Q: What does HSE give for triclinic Lu$_5$ScTaO$_{12}$ (P1, no. 1)?
A: The theoretical band-gap energy is 0.00 eV.

Task: estimate the HSE result for monoclinic Si (C2/m, no. 12) (at a pressure of 2 GPa).
Answer: theoretical band-gap energy 0.79 eV
As measured, Si (diamond-type) at ambient pressure has a band gap of 1.1 eV (indirect).

Q: What does HSE12 give for ZrVSe3Te (P3m1)?
A: The theoretical band-gap energy is 0.00 eV.

Task: estimate the DFT-LDA result for tetragonal LaPdGa$_2$Si (I4mm, no. 107).
Answer: theoretical band-gap energy 0.00 eV

Q: What does M08-SO give for tetragonal ordered In$_{0.2}$Ga$_{0.4}$Al$_{0.4}$P (I$\bar{4}$m2, no. 119)?
A: The theoretical band-gap energy is 3.87 eV.

Task: estimate the DFT-LDA result for orthorhombic CaAg (Cmcm, no. 63).
Answer: theoretical band-gap energy 0.00 eV

Task: estimate the B3LYP result for MgZn5O6 (P-3m1) (+1% uniaxial strain along [0001]).
Answer: theoretical band-gap energy 3.47 eV

Task: estimate the mTASK result for rhombohedral AgLiSn$_2$Br$_6$ (R3, no. 146).
Answer: theoretical band-gap energy 4.12 eV

Q: What does B1WC give for rhombohedral ordered Ga$_{0.5}$Al$_{0.5}$N (R$\bar{3}$m, no. 166) (uniaxial ε_[0001] = +2.25%, ε$_⊥$ = 0)?
A: The theoretical band-gap energy is 3.01 eV.

Q: What does HISS give for TaPd (P4/nmm) (-1.5% biaxial strain in the (001) plane)?
A: The theoretical band-gap energy is 0.00 eV.

Task: estimate the DFT-LDA result for rhombohedral Sr$_5$In (R32, no. 155).
Answer: theoretical band-gap energy 0.00 eV

Q: What does HSE give for wurtzite SiC (wurtzite-type initial configuration)?
A: The theoretical band-gap energy is 3.18 eV.
As measured, it has a band gap of 3.3 eV (2H).